First-principles data

[rev-vdW-DF2] Al(iPrAMD)Cl2 adsorbate on (110)-oriented NiAl with a mixed Al–Ni outermost layer, iPr-amd: N,N'-diisopropylacetamidinate: nearest surface Ni distance from adsorbate Al = 2.31 angstrom, shortest bond from adsorbate Al to surface Al = 3.02 angstrom, nearest surface Al distance from adsorbate N = 2.03 angstrom, nearest surface Al distance from adsorbate Cl = 2.58 angstrom, d_max(C-C) within the adsorbate = 1.53 angstrom, intramolecular Al–N bond length of the adsorbed species = 1.89 angstrom